- atomic argon (one atom) on free-standing pristine ML 1H-WSe₂: r²SCAN+rVV10 (remark: bonds of the sheet break open; new bonds form within the sheet) change in zero-point energy on going from the free gas to the transition state for passing through 0.036 eV